Zn2MgSrGe2 (space group P-3m1), -1.6% biaxial strain parallel to (0001) | r2SCAN | unit cell dimension a: 4.203 Å | c lattice constant: 7.996 Å | ρ: 5.267 g/cc | average nearest-neighbor distance: 2.650 Å | minimum distance from Zn to its nearest neighbors: 2.448 Å | longest Zn–neighbour distance in the first coordination sphere: 2.448 Å
Ru (ruthenium metal) (space group R-3m) | HSE06 (remark: without LO-TO splitting) | highest optical phonon frequency at Γ: 282 cm^-1
SrCaAuSb (space group F-43m) | LDA | reciprocal of the direction-averaged inverse hole effective mass: 0.086 mₑ | GH: 25.97 GPa | Young's modulus (Voigt–Reuss–Hill average): 66.84 GPa | elastic stiffness constant C11: 99.57 GPa | elastic stiffness constant C12: 28.69 GPa
Cd3BaO4 (space group Cmmm) | HSE06 | max. Γ phonon freq. (computed cell): 553.5 cm^-1
NbTaSi2P2 (space group P4mm) | r2SCAN | atomic volume: 15.1 Å³ per atom
Pd2Au (space group Immm), keeping the AuAg2 lattice | LDA | electronic density of states near the Fermi level (within about 0.2 eV): 1.601 states/eV per atom | Fermi velocity averaged over the Fermi surface: 2.537 10⁵ m/s
YSeO (space group Cmce) | SG4 | atomic volume: 17.5 Å³ per atom
GaBNAs (space group Pmc2_1) | HSE06 | calculated bandgap: 0.56 eV
In2Zr3Hf (space group P-3m1) | LDA | atomic volume: 20.9 Å³ per atom
Sc3Se2S (space group Immm), -1% uniaxial strain along [001] | r2SCAN | atomic volume: 19.4 Å³ per atom
Ba2GaNbO6 (space group Fm-3m), -3% biaxial strain in the (111) plane | HSE06+BSE | electron–hole binding energy of the lowest direct excitonic state: 0.744 eV | n_BSE(589 nm): 2.269
BiSb3Se4Te2 (space group Pm) | PET-OMat-S+D3(BJ) (machine-learned potential) | formation enthalpy: -0.23 eV per atom
Pd2Ta3 (space group I4/mmm) | r2SCAN (remark: without LO-TO splitting) | highest optical phonon frequency at Γ: 186 cm^-1
Rh2CuAl3 (space group Cmmm) | r2SCAN-L | formation enthalpy: -0.77 eV per atom
Al2Zn2Y (space group I4/mmm) | WC | atomic volume: 17.9 Å³ per atom
MoTiN2 (space group P-6) | r2SCAN | ρ: 6.835 g/cc | average nearest-neighbor distance: 2.014 Å | unit cell dimension a: 5.085 Å | c lattice constant: 5.594 Å | average distance from the Ti site to its first coordination shell: 2.079 Å